[r2SCAN+D3(BJ)] Cd1 O7 Zn6 [#44], neutral v_O defect (site 2 of 4), vs. pure elements, 28 atoms/cell: ΔE_f = 4.24 eV
[HSE] Au1 Ba1 La1 Te3 [#11], neutral Li_i defect, vs. pure elements, 24 atoms/cell (remark: doubtful: it includes the strain energy of another functional's geometry): ΔE_f = -0.40 eV
[HSE] C14 Be2W [P63/mmc], neutral Be vacancy (site 1 of 2), 36-atom cell, W-rich (remark: doubtful: it includes the strain energy of another functional's geometry): ΔE_f = 2.71 eV
[r2SCAN+rVV10] Ga3 In4 Sb7 [#8], neutral v_Ga defect (site 1 of 3), vs. pure elements, 42 atoms/cell (remark: doubtful: it includes the strain energy of another functional's geometry): ΔE_f = 2.57 eV
[GGA-PBEsol] Al1 In3 N2 P2 [#38], neutral v_Al defect, vs. pure elements, 32 atoms/cell: ΔE_f = 3.33 eV
[GGA-PBEsol] As1 Ga6 In2 P7 [#8], neutral v_In defect (next to 4 P), vs. pure elements, 32 atoms/cell (remark: doubtful): ΔE_f = 3.65 eV
[r²SCAN] Ag1 Al9 Cu1 Pt1 [#99], neutral Al_Pt defect, vs. pure elements, 48 atoms/cell: ΔE_f = 1.76 eV
[r²SCAN] Co3 Ge1 Y2 [#194], neutral Co_Ge defect, vs. pure elements, 36 atoms/cell (remark: doubtful: the cells may be in different spin or electronic states, so their differences needn't come from the stated change): ΔE_f = -0.83 eV
[GGA-PBEsol] Pd1 Se6 W1 Zr1, neutral W_Se defect (site 3 of 6) in a sheet, vs. pure elements, 27 atoms/cell: ΔE_f = 3.07 eV
[HSE] C1 N6 Zr7 [#12], neutral v_N defect (site 2 of 3), vs. pure elements, 42 atoms/cell (remark: doubtful: it includes the strain energy of another functional's geometry): ΔE_f = 3.06 eV
[PET-OMat-S (machine-learned potential)] Mo3 Ta2 Ti1 [#123], neutral v_Mo defect (next to 8 Ta), vs. pure elements, 24 atoms/cell: ΔE_f = 3.02 eV
[GGA-PBEsol] Cu3 Mg1 Zn9 [#2], neutral v_Cu defect (next to 2 Cu and 8 Zn), vs. pure elements, 26 atoms/cell: ΔE_f = 0.66 eV
[r2SCAN+SOC] N4 Ta1 Zr3 [#166], neutral v_N defect (next to 6 Zr), vs. pure elements, 32 atoms/cell (remark: doubtful: it includes the strain energy of another functional's geometry): ΔE_f = 3.50 eV
[rMS-RPBEl] Co1 Cu3 Zr4 [#25], neutral v_Zr defect (next to 7 Cu), vs. pure elements, 32 atoms/cell (remark: doubtful: it includes the strain energy of another functional's geometry): ΔE_f = 2.79 eV
[HSE] Au1 In1 Zr1 [#194], neutral Zr_Au defect, vs. pure elements, 36 atoms/cell (remark: doubtful: it includes the strain energy of another functional's geometry): ΔE_f = 1.81 eV
[r²SCAN] Ni2 Pd9 Te1 [#123], neutral v_Pd defect (site 4 of 4), vs. pure elements, 24 atoms/cell (remark: doubtful: the cells may be in different spin or electronic states, so their differences needn't come from the stated change): ΔE_f = 0.49 eV